First-principles data

* wurtzite AlN (P63mc), B on Al's site next to Y on Al's site, charge -1, Cs symmetry: DFT-r2SCAN defect bond length d_B-N (shortest) 1.523 Å, total spin magnetic moment 1 μ_B
* rocksalt MgO, boron–nitrogen complex (BMg–NO), defect charge -2, tetragonal C4v symmetry: DFT-r2SCAN B-N bond distance at the defect site 1.331 Å, total spin magnetic moment 0 μ_B